DFT results

[r2SCAN+rVV10//rev-vdW-DF2] Al(N(CH3)2)F2 adsorbed on Al-terminated RuAl(100) (remark: the same calculation in rev-vdW-DF2 missed its lab check on binding energies): harmonic Gibbs free energy of adsorption at 10 Pa and 200 °C = -1.78 eV, harmonic Gibbs free energy of adsorption at 10 Pa and 300 °C = -1.48 eV, harmonic Gibbs free energy of adsorption at 10 Pa and 400 °C = -1.19 eV
[r2SCAN+rVV10] ZrO2 (polar orthorhombic Pca2₁) doped with Y on 6.25% of the cation sublattice and charge-balanced by vacancies on 1.56% of O sites, film orientation (001), biaxial strain +1%, one Zr30Y2O63 SQS, switching path: uniform, via tetragonal (remark: this method missed its lab check; the tetragonal structure is no minimum here, so the path may pass by others; real films switch at far lower fields): Ec (intrinsic, max. path slope, forward) = 7.7 MV/cm, intrinsic coercive field for backward switching, from the steepest slope of the energy path = 6.2 MV/cm
[ωB97M-V/C-PCM//B3LYP-D4] the aqueous cleavage of the Ge-Si bond of Ge(OH)3-SiH3 (a cluster model of SiGe) by water, 3 further explicit waters, in pure water, an alternative to the lowest path found, direct path with no adduct (remark: this method missed its lab check; ωB97M-V's barriers for Ge and SiGe are far above those from measured etch rates): activation free energy at 25 °C (largest rise from the reactants or any earlier minimum) = 182.5 kJ mol⁻¹
[r2SCAN+rVV10] non-polar Pbcn phase of HfO2 with 75% of the cations replaced by Zr, σ = 0, single SQS configuration, Zr24Hf8O64 (remark: not checked against measurements): relative energy with respect to the ferroelectric Pca2_1 phase = 99.2 meV per formula unit
[RPBE//rev-vdW-DF2] MoCl3 adsorbate on Mo(110) (remark: the same calculation in rev-vdW-DF2 missed its lab check; some starts fell apart, so it may be short-lived): Ead (negative = bound) = -3.21 eV, formation energy referenced to solid Mo and gas-phase HCl and H2 = -2.63 eV
[r²SCAN] macedonite (PbTiO3), Mg_i (remark: a lower state may be missing): N_unpaired (q = +2) = 0.0, N_unpaired (q = +1) = 1
[rev-vdW-DF2] SiHF3(ads) → SiF3(ads) + H(ads) on Si-terminated CoSi2(111) (remark: not checked against measurements): surface reaction energy ΔE, each adsorbate in its own cell = -0.97 eV
[rev-vdW-DF2//r2SCAN+rVV10] clean Ge(001)-2×1, reaction Al (adatom) + Ge (top layer) → Al (top layer) + Ge (adatom) (an adatom's exchange into the top layer), 2.56 nm² cell (remark: not checked against measurements): activation energy = 0.45 eV, Ea,rev = 0.39 eV
[scalar-relativistic PBE0] an isolated pair of neutral La and Tl atoms, lowest electronic state found, relative to the separate atoms (remark: not checked against measurements): interaction energy at a separation of 0.4 Å = 9495.8 eV, interaction energy at a separation of 0.45 Å = 6670.9 eV, interaction energy at a separation of 0.5 Å = 4840.7 eV, interaction energy at a separation of 0.6 Å = 2671.4 eV, interaction energy at a separation of 0.7 Å = 1546.0 eV, interaction energy at a separation of 0.8 Å = 941.9 eV
[PBEsol ΔSCF on HSE06 geometries] SiO2/Si(001) stack (structure 2), Si atom (bonded to 1 H at 1.46 Å, 1 O at 1.66 Å and 2 Si at 2.37 to 2.38 Å; bonded to the added H; 2.6 Å into the Si from the interface) at a regular Si-Si bond with added H and Cl (charge 0; 1.0 Å into the Si from the interface) in a stack (remark: atoms' shifts narrowly missed their lab check; one small model of the interface; the frozen core made Si's shifts 12% too large in test molecules): Si 2p binding energy shift with respect to the same atom without the defect = -0.02 eV, initial-state contribution to the Si 2p core-level shift relative to the same atom without the defect = -0.30 eV, screening part of the defect-induced Si 2p core-level shift (same atom, with vs. without the defect) = 0.28 eV
[PBEsol on HSE06 geometries] 4H-SiC [P63mc, no. 186], C_i, 4H phase, 0 charge state, spin-1 state, near-Cs symmetry (remark: such values missed their lab check; not corrected for spin contamination; values under 150 MHz may be the supercell's): DSS = 2235 MHz, absolute value of the rhombic ZFS parameter E (spin-spin part) = 55 MHz
[r²SCAN] F on O's site in amorphous In-Ga-Zn oxide (In:Ga:Zn = 2:1:1), charge +1, as a fluoride ion, with F bonded to Zn at 2.11 Å, In at 2.26 Å, In at 2.27 Å, In at 2.38 Å (remark: a learned potential made the glass): highest defect-mode frequency in the harmonic, fixed-host approximation = 325 cm⁻¹, net charge on that F (Bader partitioning) = -0.80 e
[RPBE] Ru monomer on a monolayer of Ni strained pseudomorphically to Cu(100) (remark: the same calculation in r2SCAN+rVV10 missed its lab check on metal adatoms; the adatom is metastable, as it's lower once it enters or rearranges the surface; the added element's arrangement is assumed): adsorption energy referenced to the isolated gas-phase atom (negative if bound) = -4.958 eV
[one-shot HSE06 on r2SCAN+rVV10 orbitals and geometries] freestanding (111)-oriented HfO2 thin film 5 cation layers thick, cut from the ferroelectric orthorhombic Pca2_1 phase, polar c axis, 1 O replaced by N on the positive surface and as many H⁺ adsorbed on the negative surface per 45 Å² cell (remark: not checked against measurements; sensitive to the arrangement of H): ΔIP vs. bare film (bulk VBM reference, mean of both surfaces) = -0.70 eV
[r²SCAN] InGaZnO4 in a low-density amorphous state at 4.75 g/cm³, In atom (bonded to 5 O; 3.66 Å from the defect) at an O vacancy holding one H (charge -1; as H on metal; the missing O was bonded to 2 In and 1 Ga; nearest metals Ga at 1.7 Å, In at 2.6 Å, Ga at 3.2 Å, Zn at 3.3 Å and In at 3.5 Å) (remark: such values missed their lab check, which had only other elements; a learned potential made the glass; it may ionize in a larger cell; metals trap two of the electrons, and in HSE06 such forms are almost never as stable as charge +1): C_Q(¹¹⁵In) = -241 MHz, electric-field-gradient (EFG) asymmetry η = 0.86
[HSE06 on r2SCAN geometries] amorphous multicomponent oxide with In, Ga and Zn cations in a mole ratio of 5:1:3, In atom (bonded to 5 O at 2.09 to 2.21 Å), no defects, quench #1 (remark: such values missed their lab check, which had only other elements; a learned potential made the glass): C_Q(¹¹⁵In) = 263 MHz
[rev-vdW-DF2//r2SCAN+rVV10] bare amorphous Al2O3, reaction Hf(NMe2)4 → Hf(NMe2)3* + NMe2* (Hf(NMe2)4 = tetrakis(dimethylamido)hafnium) at a full inhibitor layer of (dimethylamino)trimethylsilane (bound by SiMe3(NMe2) → SiC4H12N* + CH3*; 0.9 per nm²), 1.11 nm² cell (remark: not checked against measurements; an unconfirmed saddle; one patch of a glass that a learned potential made): transition-state energy referenced to the reactants at infinite separation = 0.63 eV, ΔE‡ (from the adsorbed state) = 1.60 eV
[r2SCAN with semicore states] amorphous multicomponent oxide with In, Ga and Zn cations in a mole ratio of 2:3:1, O atom (bonded to 2 In and 1 Ga at 1.82 to 2.10 Å), no defects, quench #1 (remark: such values missed their lab check; a learned potential made the glass): ¹⁷O QCC (C_Q) = 5.37 MHz
[r²SCAN] amorphous multicomponent oxide with In, Ga and Zn cations in a mole ratio of 3:2:1, O atom (bonded to 2 In, 1 Ga and 1 Zn; 2.86 Å from the defect) at an O vacancy holding one H (charge +1; as H on metal; the missing O was bonded to 2 In and 1 Zn; nearest metals In at 1.9 Å, Zn at 2.3 Å, In at 2.6 Å, Ga at 2.9 Å and Ga at 3.3 Å) (remark: not checked against measurements; a learned potential made the glass; includes a lasting rearrangement of the glass; without the cell's charged background, about 0.2 eV higher per unit of positive charge; with the core hole its sign may differ): initial-state contribution to the O 1s binding energy shift from the average over O atoms in the defect-free film = 1.06 eV, initial-state contribution to the O 1s binding energy shift, referenced to the same atom with no defect present = 0.09 eV
[transition-state theory on r2SCAN+rVV10] otherwise H-saturated Si(001)(2×1), reaction SiH2Cl* → SiH* + HCl(g) (elimination from an adsorbed fragment; the group's Cl leaves with one of its own H atoms) at the two atoms of one dimer (Si-SiH2Cl and Si-H), surface supercell of 2.36 nm² (remark: not checked against measurements): log10 k (s⁻¹) for barrier crossing from the initial state of the path, 400 °C = -7.3, log10 k (s⁻¹) for barrier crossing from the initial state of the path, 600 °C = -2.5, log10 k (s⁻¹) for barrier crossing from the initial state of the path, 800 °C = 0.6, log10 k (s⁻¹) for barrier crossing from the initial state of the path, 1000 °C = 2.7
[r2SCAN ΔSCF on r2SCAN+rVV10 geometries] bare NiAl(110) surface, Ta atom (bonded to 5 Cl, and to Ni of the surface) of intact adsorbed TaCl5, coverage 1.08 × 10¹⁴ cm⁻² (remark: not checked against measurements; less sure for a transition metal in a compound): Ta 4f7/2 binding energy shift relative to Ta bonded to 5 Cl in gas-phase TaCl5, with the work function of the adsorbate-free surface added = -4.39 eV, tantalum 4f7/2 chemical shift (initial-state part, relative to tantalum bonded to 5 Cl in TaCl5 vapour, after adding the work function of the surface without adsorbates) = -0.84 eV, final-state (FS) term of the Ta 4f7/2 CLS (ref. Ta bound to 5 Cl in TaCl5 gas, adsorbate-free surface WF added) = -3.55 eV
[B2GP-PLYP-D3(BJ)//ωB97X-D3(BJ)] RuF3⁺ formation from gas-phase RuF4 (e⁻ + RuF4 → RuF3⁺ + F + 2e⁻) (remark: not checked against measurements; a ground state's spin is unsure): thermochemical threshold at 0 K = 14.03 eV
[ωB97M-V//ωB97X-D3(BJ)] gas-phase dissociative electron attachment e⁻ + InMe2(CH2tBu) → InMe2⁻ + CH2tBu (remark: not checked against measurements): thermochemical threshold at 0 K = 1.42 eV
[r²SCAN] AlN, Ru_Al, spin magnetic moments of 2 and 3 μB in charge states -1 and -2, respectively (remark: the spin is unsure; a lower electronic state was found; such energies were too low in their lab check): vertical emission energy for radiative electron capture at charge state -1 = 0.16 eV, E_abs for electron photoemission to the conduction band from q = -2 (vertical) = 2.16 eV, Eem for hole capture at q = -2 (vertical, if radiative) = 2.75 eV, Franck-Condon photoionization energy for hole release from charge -1 = 4.74 eV
[transition-state theory on rev-vdW-DF2//r2SCAN+rVV10] methylated amorphous SiO2 (a model of SiOCH), with 2.8 Si-CH3 and 1.4 OH per nm², reaction BuSH → SBu* + H* (by S-H scission, opening one of the surface's Si-O bonds; BuSH = butanethiol), 1.45 nm² cell, gas at 10 Pa (remark: this method missed its lab check on sticking probabilities; one patch of a glass that a learned potential made; the product can fall back, so it assumes a further step that takes 1 s; the slab may have a lower form): log10 of the site-normalised net rate (s⁻¹) at 150 °C, parallel reactions not considered = -12.9, log10 of the site-normalised net rate (s⁻¹) at 250 °C, parallel reactions not considered = -13.1, log10 of the site-normalised net rate (s⁻¹) at 350 °C, parallel reactions not considered = -13.3, log10 of the site-normalised net rate (s⁻¹) at 450 °C, parallel reactions not considered = -13.3
[HSE06 on r2SCAN+rVV10 geometries] La-doped tetragonal (P42/nmc) HfO2 with La on 6.25% of cation sites and compensating vacancies on 1.56% of O sites, σ = 0, single SQS configuration, Hf30La2O63 (remark: not checked against measurements; the tetragonal cell is distorted, and is tetragonal only on average): calculated VBM–CBM gap (counting any defect levels) = 5.85 eV
[transition-state theory on rev-vdW-DF2//r2SCAN+rVV10] bare tungsten(110), reaction HfCl4 → HfCl3* + Cl* at a full inhibitor layer of benzenethiol (bound by PhSH → C6H5* + S* + ½ H2; 2.0 per nm²), less one molecule per cell,, lateral cell area 1.48 nm², under 10 Pa of gas (remark: not checked against measurements; the product can fall back, so it assumes a further step that takes 1 s; with estimated vibrations): log10 of the site-normalised net rate (s⁻¹) at 150 °C, parallel reactions not considered = 3.5, log10 of the site-normalised net rate (s⁻¹) at 250 °C, parallel reactions not considered = 3.0, log10 of the site-normalised net rate (s⁻¹) at 350 °C, parallel reactions not considered = 2.6
[HSE06] HfZrO4 [Cmmm], N on O's site, on the 4g site with 1 Hf + 2 Zr neighbours at a mean 2.10 Å (remark: an unsure finite-size correction; the host's gap may be too narrow; not checked against measurements): (+5/0) defect level above the top of the valence band = 1.62 eV, (+5/0) defect level below the bottom of the conduction band = 3.70 eV
[RPBE + defect scattering theory] Os2Al3 [I4/mmm, no. 139] (remark: not checked against measurements; spin-orbit coupling would change it): Δρ0 per at.% excess Al, Al_Os antisite-compensated, dilute limit = 53.7 uOhm cm
[r2SCAN-D4//ωB97X-D3(BJ)] NH2⁻ formation from gaseous SiCl(NH2) by electron-induced ion-pair dissociation, leaving SiCl⁺ (remark: not checked against measurements): thermochemical threshold at 0 K = 11.27 eV
[r²SCAN] (118)[1-10] symmetric tilt GB in C11b-structured WSi2 (remark: not checked against measurements): separation work = 3.17 J m-2
[r2SCAN on HSE06 geometries] beta-Si3N4, Si_N–V_N pair, charge -3, spin 1/2, on the N site with 3 Si at a mean 1.74 Å and the N site with 3 Si at a mean 1.74 Å, about C1 symmetry, nucleus: Si with 4 N at 1.71 to 1.75 Å, 3.23 Å from the atom with the most spin (remark: the isotropic part lacks core polarization): isotropic hyperfine constant a(²⁹Si) = -54.0 MHz, anisotropic part b of the silicon-29 hyperfine interaction (where A∥ = a + 2b) = -2.86 MHz